α-cristobalite SiO2(101) with 4.9 NH2 per nm², etch step (*O)3Si(NH2) + HF(g) + NH3(g) → (*O)2SiF(NH2) + *OH + NH3(g) (HF breaking the Si-O back bond, with NH3 as the proton's relay), cell area 1.63 nm² / RPBE//r2SCAN+rVV10 (remark: r2SCAN+rVV10 missed its lab check on barriers; a better way to the gas may need less; the surface is metastable, as it has a lower form) / overall activation energy (maximum energy rise from any state to any later state, desorption included): 1.36 eV
inward diffusion of H at the Co/Si-terminated CoSi(100) surface, the most weakly bound atom of an adsorbed layer of 10.3 H atoms/nm² (8 per cell), with the others left on the surface, from its most stable site on the surface to that up to 2.15 Å deep / rev-vdW-DF2 (remark: not checked against measurements; metastable, as a structure with two adatoms bonded lies lower) / overall energy barrier without zero-point correction: 0.94 eV
fluorinated rutile TiO2(110), with 5.2 terminal F and 5.2 bridging F per nm², etch step *TiF + *O + HF(g) + HF(g) → *TiF-F + *O-H + HF(g) (HF splitting its H-F bond over TiF and O, with a second HF as the proton's relay), 1.15 nm² cell / rev-vdW-DF2//r2SCAN+rVV10 (remark: not checked against measurements; a better way to the gas may need less; sensitive to the slab's thickness; the surface is metastable, as it has a lower form) / overall energy barrier, desorption included (largest energy rise from any state to any later state): 1.28 eV
H in-diffusion at Al-terminated RuAl(100), H areal density 1.4 nm⁻², from the energetically preferred site in the top 2.15 Å to that 2.15–4.3 Å below the surface / rev-vdW-DF2 (remark: not checked against measurements; has an imaginary mode, so a lower structure may lie near) / overall energy barrier without zero-point correction: 0.18 eV / shift in activation energy due to zero-point vibrations: 0.05 eV / attempt frequency at 300 °C: 1.7e+11 s⁻¹